DFT results

formula	space group	case	theory	result
Ta6CrRu	I4/mmm	Fe substituting for Ru, 1 in 4	r2SCAN	density of electronic states g(E) within roughly 0.4 eV on either side of the Fermi level 0.714 states/eV per atom
Sr2MgPd3Ge4	C222, no. 21	La_Sr center, 1 in 6	HSE06	density of electronic states g(E) within roughly 0.4 eV on either side of the Fermi level 0.391 states/eV per atom
CaMgLa2	P4/mmm, no. 123	Zr_Ca center, 1 in 8	r2SCAN	density of electronic states g(E) within roughly 0.4 eV on either side of the Fermi level 1.183 states/eV per atom
Ca2PtAl3	R-3m	neutral Ca-on-Al antisite, 24-atom cell	sX-LDA	density of electronic states g(E) within roughly 0.4 eV on either side of the Fermi level 0.414 states/eV per atom
La2Au2CuPt3	Cm	-	PBEsol	density of electronic states g(E) within roughly 0.4 eV on either side of the Fermi level 0.426 states/eV per atom; mixing energy relative to LaAuCu2 and LaAuPt2 in the Cmcm structure -54.47 meV/atom
Nb7V	I4/mmm, no. 139	-	PBEsol	density of electronic states g(E) within roughly 0.4 eV on either side of the Fermi level 1.427 states/eV per atom
ZrNbRu2	P4/mmm	Ti substituting for Zr, 1 in 8	HSE06	density of electronic states g(E) within roughly 0.4 eV on either side of the Fermi level 0.602 states/eV per atom
SrCa3Mg	Pm-3m, no. 221	-	r2SCAN	density of electronic states g(E) within roughly 0.4 eV on either side of the Fermi level 0.996 states/eV per atom